First-principles data

compound & case & functional & remark & base-10 logarithm of the forward reaction rate constant in s⁻¹ at 200 °C & base-10 logarithm of the forward reaction rate constant in s⁻¹ at 300 °C & base-10 logarithm of the forward reaction rate constant in s⁻¹ at 400 °C & log₁₀(k_−1/s⁻¹), reverse step, per site with θ = 1 for each reacting adsorbate, T = 300 °C \\
\hline
the reaction SiOC(CH3)(CHC(CH3)(O))* → acac* + Si* on Ru(10-15) & acac: acetylacetonate & harmonic transition-state theory on rev-vdW-DF2 & this method missed its lab check on barriers & 6.5 & 7.8 & 8.6 & 5.3 \\
P2* → 2 P* on Mo(321) & - & harmonic transition-state theory on optB88-vdW//rev-vdW-DF2 & the same calculation in rev-vdW-DF2 missed its lab check on barriers; no saddle, as the path falls straight to the products & 11.3 & 11.5 & 11.7 & -1.6 \\
CH₃CH₂OH(ads) → CH₂CH₂OH(ads) + H(ads) on Rh(111) at a Cl precoverage of 6.0 nm⁻² & 1.01 nm² of surface per periodic cell & harmonic transition-state theory on r²SCAN+rVV10//rev-vdW-DF2 & the same calculation in rev-vdW-DF2 missed its lab check on clean surfaces' barriers; the slab's lower magnetic state isn't used & 4.3 & 5.5 & 6.4 & 8.7 \\